First-principles data

| crystal | space group | method | lowest optical phonon frequency at Γ (imaginary shown as negative) [cm^-1] |
|---|---|---|---|
| CuInPbTe3Se | P1, #1 | PET-OMAD-S (machine-learned potential) | 34.52 |
| Cs2MgPbTe4 | I-42m, #121 | r2SCAN meta-GGA | 39.88 |